{"formula": "ordered Ga0.25Al0.75Sb", "sg": "R3m", "case": "mercury replacing gallium, 1 out of 4", "xc": "LDA", "theoretical electronic gap between occupied and empty levels [eV]": 0.000}
{"formula": "PtSnS2Te2", "sg": "Cm", "case": "neutral platinum vacancy, 24-site supercell", "xc": "B3LYP", "remark": "doubtful: the moment doesn't fit the electron count, so bands are partly filled on this k-mesh", "theoretical electronic gap between occupied and empty levels [eV]": 0.000, "net magnetic moment of the simulation cell (spin only) [μB]": 0.501, "largest on-site spin moment [μB]": 0.145}
{"formula": "trigonal tellurium", "sg": "P3221", "case": "phosphorus substitutional, 1 out of 27", "xc": "PBE+D3(BJ)", "theoretical electronic gap between occupied and empty levels [eV]": 0.000}
{"formula": "Sn2PbBaO6", "sg": "Amm2", "case": "fluorine replacing oxygen (6-fold site), F doping level: 8.33%", "xc": "PBE+D3", "theoretical electronic gap between occupied and empty levels [eV]": 0.000}